Calculated properties

We ran DFT-PBEsol on tetragonal RuCoAl (100) (I4mm, #107) (film thickness 4.3 Å) and found that its maximum local spin moment is 1.433 μB. We ran DFT-PBE on a nanosheet of orthorhombic CrAlO2Cl2 (Pmm2, #25) (layer count 1) and found that its maximum local spin moment is 3.058 μB.